Q: What does r²SCAN+D3(BJ) give for substitutional antimony on the selenium site (Sb$_{Se}$) (site 5 of 6) in S$_2$Se$_6$TaW$_3$ (space group Pm) (1 of 12 replaced)?
A: The unit-cell edge length a is 5.753 angstrom, the length of lattice vector b is 3.322 angstrom, the c is 12.80 angstrom, the mean dopant-site bond length (CN = 3) is 2.747 angstrom and the per-atom volume change ΔV/V$_0$ is 1.163 %.

Q: What does PBEsol give for Au$_9$Mg$_2$Mn (space group P4/mmm)?
A: The unit-cell edge length a is 4.061 angstrom and the c is 12.20 angstrom.

Task: estimate the r2SCAN result for Ir$_3$Ru$_3$W$_2$ (space group P-6m2).
Answer: unit-cell edge length a 5.479 angstrom and c 4.373 angstrom

Q: What does r2SCAN give for Ti4Ir3 (space group P-1)?
A: The unit-cell edge length a is 5.369 angstrom, the length of lattice vector b is 6.811 angstrom, the c is 6.873 angstrom, the calculated density is 12.20 g cm⁻³, the average nearest-neighbor distance ⟨d$_{NN}$⟩ is 2.636 angstrom and the minimum atomic pair distance r$_{min}$ is 2.596 angstrom.

Task: estimate the HSE06 result for Cs4Au2AsSb (space group Amm2).
Answer: unit-cell edge length a 7.089 angstrom, length of lattice vector b 11.48 angstrom and c 7.959 angstrom

Task: estimate the PBEsol result for substitutional cadmium on the iridium site (Cd$_{Ir}$) (site 1 of 2) in FeIr$_3$ (space group P4/mmm) (1 of 24 replaced).
Answer: unit-cell edge length a 3.778 angstrom, c 3.781 angstrom, mean dopant-site bond length (CN = 12) 2.733 angstrom and per-atom volume change ΔV/V$_0$ 0.964 %

Task: estimate the r2SCAN result for Li3MoO3F3 (space group R3).
Answer: unit-cell edge length a 5.041 angstrom and c 13.87 angstrom

Task: estimate the r2SCAN result for substitutional titanium on the tungsten site (Ti$_{W}$) (site 2 of 2) in Cr$_2$N$_5$W$_3$ (space group P-6m2) (1 of 12 replaced).
Answer: unit-cell edge length a 2.807 angstrom, c 13.70 angstrom, mean dopant-site bond length (CN = 6) 2.165 angstrom and per-atom volume change ΔV/V$_0$ -0.348 %

Q: What does r2SCAN give for Mg substituting for Li in Na2Li2RuO4 (space group C2/m) (1 in 6) (remark: not the ground state)?
A: The unit-cell edge length a is 10.65 angstrom, the length of lattice vector b is 3.186 angstrom, the c is 7.614 angstrom, the mean dopant-site bond length (CN = 4) is 1.926 angstrom and the per-atom volume change ΔV/V$_0$ is 2.264 %.

Task: estimate the HSE06+D3 result for S$_2$Se$_8$Sn$_4$Ti (space group P3m1).
Answer: unit-cell edge length a 3.731 angstrom and c 31.34 angstrom

Task: estimate the r2SCAN result for Mg$_5$PtZn$_4$ (space group P4/mmm) (remark: doubtful: the k-mesh, or the interpolation on it, may be too coarse).
Answer: unit-cell edge length a 3.271 angstrom and c 15.82 angstrom

Q: What does r2SCAN give for substitutional selenium on the carbon site (Se$_{C}$) (site 5 of 5) in SiC (carborundum) (space group P3m1) (1 of 20 replaced)?
A: The unit-cell edge length a is 3.112 angstrom, the c is 12.75 angstrom, the mean dopant-site bond length (CN = 4) is 2.314 angstrom and the per-atom volume change ΔV/V$_0$ is 3.623 %.

Q: What does r2SCAN give for Zr substituting for Al in NiAs-type AlAs (space group P63/mmc) (1 in 18)?
A: The unit-cell edge length a is 3.763 angstrom, the c is 5.983 angstrom, the mean dopant-site bond length (CN = 6) is 2.710 angstrom and the per-atom volume change ΔV/V$_0$ is 1.463 %.

Q: What does r2SCAN give for substitutional titanium on the tin site (Ti$_{Sn}$) in RuSn$_2$ (space group I4/mcm) (1 of 16 replaced)?
A: The unit-cell edge length a is 6.352 angstrom, the c is 5.768 angstrom, the mean dopant-site bond length (CN = 15) is 3.195 angstrom and the per-atom volume change ΔV/V$_0$ is -0.942 %.

Q: What does PBEsol give for a (001) film of Pd$_2$Ti (with a thickness of about 9 Å)?
A: The unit-cell edge length a is 3.225 angstrom, the average nearest-neighbor distance ⟨d$_{NN}$⟩ is 2.648 angstrom and the thickness between the outermost atoms is 6.977 angstrom.

Q: What does r2SCAN give for substitutional silicon on the aluminum site (Si$_{Al}$) (site 6 of 6) in Al$_6$As$_2$P$_3$Sb (space group Pm) (1 of 12 replaced)?
A: The unit-cell edge length a is 5.577 angstrom, the length of lattice vector b is 4.040 angstrom, the c is 11.94 angstrom, the mean dopant-site bond length (CN = 4) is 2.393 angstrom and the per-atom volume change ΔV/V$_0$ is -0.693 %.

Q: What does r2SCAN give for substitutional antimony on the tellurium site (Sb$_{Te}$) in ordered Cs$_{1.5}$Rb$_{0.5}$Te (space group P-4m2) (1 of 8 replaced)?
A: The unit-cell edge length a is 6.278 angstrom, the c is 8.917 angstrom, the mean dopant-site bond length (CN = 8) is 3.892 angstrom and the per-atom volume change ΔV/V$_0$ is 0.756 %.

Task: estimate the PBEsol result for Fe4GaAl3 (space group Pmmm).
Answer: unit-cell edge length a 2.853 angstrom, length of lattice vector b 4.021 angstrom, c 8.049 angstrom, calculated density 6.726 g cm⁻³, average nearest-neighbor distance ⟨d$_{NN}$⟩ 2.447 angstrom and mean interatomic distance between gallium and its 8 nearest neighbouring atoms 2.455 angstrom

Q: What does r2SCAN give for substitutional tin on the indium site (Sn$_{In}$) in CInTiV (space group P-3m1) (1 of 8 replaced)?
A: The unit-cell edge length a is 3.088 angstrom, the c is 13.70 angstrom, the mean dopant-site bond length (CN = 12) is 3.017 angstrom and the per-atom volume change ΔV/V$_0$ is 0.028 %.

Q: What does PBEsol give for substitutional cobalt on the nickel site (Co$_{Ni}$) (next to 8 Ni and 4 Ti) in Ni$_{13}$Ti$_3$ (space group P-6m2) (1 of 39 replaced)?
A: The unit-cell edge length a is 5.002 angstrom, the c is 8.160 angstrom, the mean dopant-site bond length (CN = 12) is 2.497 angstrom and the per-atom volume change ΔV/V$_0$ is -0.021 %.

Q: What does r2SCAN give for substitutional silver on the copper site (Ag$_{Cu}$) in Co$_7$CuNb$_3$Ti (space group R3m) (1 of 4 replaced)?
A: The unit-cell edge length a is 4.742 angstrom, the c is 23.21 angstrom, the mean dopant-site bond length (CN = 6) is 2.456 angstrom and the per-atom volume change ΔV/V$_0$ is 1.127 %.

Task: estimate the r2SCAN result for Ge substituting for P (next to 1 Ga and 3 In) in In4GaP2As3 (space group P1) (1 in 6).
Answer: unit-cell edge length a 4.180 angstrom, length of lattice vector b 5.957 angstrom, c 11.17 angstrom, mean dopant-site bond length (CN = 4) 2.549 angstrom and per-atom volume change ΔV/V$_0$ 0.760 %

Q: What does r2SCAN give for substitutional strontium on the barium site (Sr$_{Ba}$) in Ba$_2$Pd$_4$Sb$_3$Sc (space group C222) (1 of 6 replaced)?
A: The unit-cell edge length a is 6.547 angstrom, the length of lattice vector b is 6.560 angstrom, the c is 11.18 angstrom, the mean dopant-site bond length (CN = 16) is 3.571 angstrom and the per-atom volume change ΔV/V$_0$ is -0.748 %.

Q: What does r2SCAN give for Ru$_5$Sc$_4$V (space group P4/mmm)?
A: The unit-cell edge length a is 3.132 angstrom and the c is 15.95 angstrom.